DFT results

We ran DFT-PBEsol on barium indate (Ba2In2O5) (I4/mmm, #139) and found that its density is 6.402 g/cm³, its mean distance to the nearest neighbour is 2.266 Å, its lattice constant a is 5.972 Å, its lattice constant c is 8.498 Å and its shortest distance from In to another atom is 1.986 Å.

We ran DFT-r2SCAN on barium indium tantalate (Ba2InTaO6) (P4/mmm, #123) and found that its density is 7.672 g/cm³, its mean distance to the nearest neighbour is 2.181 Å, its lattice constant a is 4.129 Å, its lattice constant c is 8.462 Å and its mean distance from the Ta site to its 6 nearest neighbours is 2.021 Å.